{"formula": "TiNbMoAl", "sg": "P4mm", "xc": "DFT-PBEsol", "formation energy [eV/atom]": -0.3}
{"formula": "monoclinic Hg₂SeS", "sg": "Cm, monoclinic", "xc": "DFT-r2SCAN", "formation energy [eV/atom]": -0.2}
{"formula": "CoPd2", "sg": "C2/m", "xc": "MACE-MPA-0 (machine-learned potential)", "formation energy [eV/atom]": 0.0}
{"formula": "orthorhombic CoPTe", "sg": "Pca2₁, orthorhombic", "xc": "SevenNet-0 (machine-learned potential)", "formation energy [eV/atom]": -0.3}
{"formula": "orthorhombic Hf₁₀ZrTiSn₄Ge₂", "sg": "Imm2, orthorhombic", "xc": "vdW-DF2", "formation energy [eV/atom]": -0.2}
{"formula": "tetragonal Sc₂NiAl", "sg": "P4/mmm, tetragonal", "xc": "mBEEF", "remark": "doubtful: it includes the strain energy of another functional's geometry", "formation energy [eV/atom]": -0.5}
{"formula": "YIr4Ga6", "sg": "I-42m", "xc": "MS0", "remark": "doubtful: it includes the strain energy of another functional's geometry", "formation energy [eV/atom]": -0.5}
{"formula": "Ca3PCl3", "sg": "Pm-3m", "xc": "vdW-DF2", "formation energy [eV/atom]": -2.4}
{"formula": "monoclinic BaTa₂Se₆", "sg": "C2/m, monoclinic", "xc": "DFT (LDA)", "remark": "doubtful: it includes the strain energy of another functional's geometry", "formation energy [eV/atom]": -0.8}
{"formula": "tetragonal K₃In₂Br₅", "sg": "I4/mmm, tetragonal", "xc": "DFT-PBEsol", "formation energy [eV/atom]": -1.4}
{"formula": "orthorhombic BaLaSiGe", "sg": "Cmc2₁, orthorhombic", "xc": "TPSS", "remark": "doubtful: it includes the strain energy of another functional's geometry", "formation energy [eV/atom]": -0.7}
{"formula": "PtTa2S2Se4", "sg": "C2/m", "xc": "SevenNet-0 (machine-learned potential)", "remark": "doubtful: it includes the strain energy of another functional's geometry", "formation energy [eV/atom]": -0.8}